## Cr + Se system (two neutral atoms in free space), vs. Ecm, classical scattering on the repulsive part of V(r), lowest state found
scalar-relativistic MP2 results
remark: not checked against measurements
momentum transfer cross-section σmt at a collision energy of 100 eV: 3.79 Å²
momentum transfer cross-section σmt at a collision energy of 300 eV: 2.34 Å²
momentum transfer cross-section σmt at a collision energy of 1000 eV: 1.20 Å²

## B + Lu system (two neutral atoms in free space), vs. Ecm, classical scattering on the repulsive part of V(r), lowest state found
scalar-relativistic MP2 results
remark: not checked against measurements
momentum transfer cross-section σmt at a collision energy of 100 eV: 2.46 Å²
momentum transfer cross-section σmt at a collision energy of 300 eV: 1.44 Å²
momentum transfer cross-section σmt at a collision energy of 1000 eV: 0.690 Å²
momentum transfer cross-section σmt at a collision energy of 3000 eV: 0.315 Å²

## Si + Co system (two neutral atoms in free space), vs. Ecm, classical scattering on the repulsive part of V(r), lowest state found
scalar-relativistic CCSD(T) results
remark: not checked against measurements; less sure, as one determinant describes the pair poorly
momentum transfer cross-section σmt at a collision energy of 100 eV: 2.82 Å²
momentum transfer cross-section σmt at a collision energy of 300 eV: 1.73 Å²
momentum transfer cross-section σmt at a collision energy of 1000 eV: 0.851 Å²
momentum transfer cross-section σmt at a collision energy of 3000 eV: 0.391 Å²

## Nb + In system (two neutral atoms in free space), vs. Ecm, classical scattering on the repulsive part of V(r), lowest state found
scalar-relativistic LDA results
remark: not checked against measurements
momentum transfer cross-section σmt at a collision energy of 100 eV: 5.17 Å²
momentum transfer cross-section σmt at a collision energy of 300 eV: 3.25 Å²
momentum transfer cross-section σmt at a collision energy of 1000 eV: 1.84 Å²
momentum transfer cross-section σmt at a collision energy of 3000 eV: 0.992 Å²

## Li + Ag system (two neutral atoms in free space), vs. Ecm, classical scattering on the repulsive part of V(r), lowest state found
scalar-relativistic ωB97M-V results
remark: not checked against measurements
momentum transfer cross-section σmt at a collision energy of 100 eV: 2.02 Å²
momentum transfer cross-section σmt at a collision energy of 300 eV: 1.05 Å²
momentum transfer cross-section σmt at a collision energy of 1000 eV: 0.456 Å²
momentum transfer cross-section σmt at a collision energy of 3000 eV: 0.182 Å²

## Ru + W system (two neutral atoms in free space), vs. Ecm, classical scattering on the repulsive part of V(r), lowest state found
scalar-relativistic PBE0 results
remark: not checked against measurements
momentum transfer cross-section σmt at a collision energy of 100 eV: 4.67 Å²
momentum transfer cross-section σmt at a collision energy of 300 eV: 3.21 Å²
momentum transfer cross-section σmt at a collision energy of 1000 eV: 1.93 Å²
momentum transfer cross-section σmt at a collision energy of 3000 eV: 1.09 Å²

## homonuclear pair of neutral hydrogen atoms in isolation, vs. Ecm, classical scattering on the repulsive part of V(r), lowest state found
scalar-relativistic r²SCAN results
remark: not checked against measurements
momentum transfer cross-section σmt at a collision energy of 100 eV: 0.0536 Å²

## Ne + Au system (two neutral atoms in free space), vs. Ecm, classical scattering on the repulsive part of V(r), lowest state found
scalar-relativistic CCSD(T) results
remark: not checked against measurements
momentum transfer cross-section σmt at a collision energy of 100 eV: 3.55 Å²
momentum transfer cross-section σmt at a collision energy of 300 eV: 2.15 Å²
momentum transfer cross-section σmt at a collision energy of 1000 eV: 1.11 Å²
momentum transfer cross-section σmt at a collision energy of 3000 eV: 0.548 Å²